compound; case; functional; transition-state energy referenced to the vapour-phase reactant [eV]; difference in gas-referenced transition-state energy between the covered and clean surfaces (covered − clean) [eV]
reaction Rh(EtCp)(chd)* → Rh(cyclo[CH2CHCHCHCHCH])(EtCp)* + H* on Rh(211) precovered with 1.1 (EtCp) per nm²; 1.78 nm² cell, chd: 1,3-cyclohexadiene; RPBE//rev-vdW-DF2; 0.69; 0.51